BaMgZnGa2 (I-4m2), +2% uniaxial strain along [110], other dimensions held by r²SCAN -> average nearest-neighbor distance 2.856 Å, shortest Ga nearest-neighbour distance 2.629 Å, longest Ga–neighbour distance in the first coordination sphere 2.764 Å
Lu2S2Te (Immm), on the lattice of Sc2S2Te by r²SCAN -> average nearest-neighbor distance 2.628 Å, Lu-site bond length averaged over the 6 nearest neighbours 2.699 Å
Ga4 Hg1 Sb4 Te1 (R3m, rhombohedral), +2% uniaxial deformation along [11$\bar{2}$0], cell otherwise fixed by r²SCAN -> average nearest-neighbor distance 2.673 Å, shortest Ga nearest-neighbour distance 2.642 Å, longest Ga–neighbour distance in the first coordination sphere 2.700 Å
CsNa2BiBr6 (R3), +2.4% biaxial strain in the (0001) plane, other dimensions held by r²SCAN -> average nearest-neighbor distance 2.984 Å, shortest Na nearest-neighbour distance 2.995 Å, longest Na–neighbour distance in the first coordination sphere 3.133 Å